Compound & Symmetry & System & Method & Surface energy [J/m²] \\
\hline
ordered PbTe$_{0.5}$S$_{0.5}$ & R$\bar{3}$m & (10$\bar{1}$4) surface plane & DFT (r2SCAN) & 0.22 \\